Simulation summary

We ran r2SCAN on Cr$_3$Mn$_6$MoV$_2$ (No. 107) (remark: doubtful: the cells may be in different spin or electronic states, so their differences needn't come from the stated change) and found that its mean atomic volume is 12 Å^3/atom.
When NOZr$_6$ (No. 149) is calculated with LDA (remark: doubtful: it includes the strain energy of another functional's geometry), the alloy formation enthalpy from the P$\bar{3}$1c parent compounds Zr$_3$O and Zr$_3$N is -0.722 meV per atom.
When the point defect As$_{\mathrm{Se}}$ (next to 1 Mo and 2 Nb) in Mo$_3$NbS$_6$Se$_2$ (No. 6) (1 in 4) is calculated with r2SCAN+D3(BJ), the substitution energy E$_{sub}$ is 1.8 eV.
We ran r2SCAN on the neutral point defect V$_{\mathrm{Sc}}$ in BSc$_3$Tl (No. 221) (35-atom cell) and found that its DOS near E$_F$ (about ±0.4 eV) is 0.856 states/eV per atom.
When Ir$_3$Ru (11$\bar{2}$0) (No. 166) (8.1 Å film) is calculated with PBEsol, the DOS near E$_F$ (about ±0.2 eV) is 1.257 states/eV per atom.
When the (110) surface of In2SeS (Pmn21) (3.8 Å film) is calculated with HSE06, the electron affinity χ is 4.4 eV.
We ran AM05 on FeCoPd2As2 (P-4m2) and found that its net magnetic moment μ is 0.1 μB/atom.
We ran optB88-vdW on BaIrZr (100) (No. 129) (11.7 Å film) (remark: doubtful: it includes the strain energy of another functional's geometry) and found that its surface energy per unit area is 1.1 J m⁻².